First-principles data

monoclinic Ni₃Rh₂Pt₄ (C2/m, #12) by DFT-r2SCAN -> mean Ni Bader volume 10.2 Å³, mean Rh Bader volume 13.8 Å³, mean Pt Bader volume 16.1 Å³
tetragonal CaPd₄P₂ (P4₂/mnm, #136) by DFT-r2SCAN -> mean Ca Bader volume 12.7 Å³, mean Pd Bader volume 16.8 Å³, mean P Bader volume 16.3 Å³
Mn4Co3Pt (Pmmm) by DFT-r2SCAN -> mean Mn Bader volume 10.5 Å³, mean Co Bader volume 12.9 Å³, mean Pt Bader volume 18.8 Å³
hexagonal RbScSe₂ (P6₃/mmc, #194) by r²SCAN+rVV10 -> mean Rb Bader volume 27.1 Å³, mean Sc Bader volume 11.0 Å³, mean Se Bader volume 35.1 Å³
tetragonal ZrTaMn₂Ir₂Al₂ (P-4m2, #115) by DFT-r2SCAN -> mean Zr Bader volume 12.9 Å³, mean Ta Bader volume 13.9 Å³, mean Mn Bader volume 13.4 Å³, mean Ir Bader volume 27.0 Å³, mean Al Bader volume 8.0 Å³
C14H32N6 (P-1) by r²SCAN+rVV10 -> mean C Bader volume 7.3 Å³, mean H Bader volume 6.3 Å³, mean N Bader volume 12.0 Å³
orthorhombic Ca₄PdAl₃ (Pmm2, #25) by DFT-r2SCAN -> mean Ca Bader volume 16.5 Å³, mean Pd Bader volume 41.3 Å³, mean Al Bader volume 36.3 Å³
orthorhombic ScPd₈Al₂ (Immm, #71) by DFT-r2SCAN -> mean Sc Bader volume 9.7 Å³, mean Pd Bader volume 18.3 Å³, mean Al Bader volume 6.2 Å³
half-Heusler LiCdSb by r²SCAN+rVV10 -> mean Li Bader volume 4.1 Å³, mean Cd Bader volume 26.0 Å³, mean Sb Bader volume 43.4 Å³
triclinic Ba₂SeS₆ (P-1, #2) by r²SCAN+rVV10 -> mean Ba Bader volume 26.7 Å³, mean Se Bader volume 35.4 Å³, mean S Bader volume 26.4 Å³
monoclinic Mn₂FePt₈ (C2/m, #12) by DFT-r2SCAN -> mean Mn Bader volume 9.9 Å³, mean Fe Bader volume 9.7 Å³, mean Pt Bader volume 16.8 Å³
orthorhombic Rb₂NaInO₃ (Cmme, #67) by DFT-r2SCAN -> mean Rb Bader volume 26.3 Å³, mean Na Bader volume 9.4 Å³, mean In Bader volume 15.0 Å³, mean O Bader volume 19.5 Å³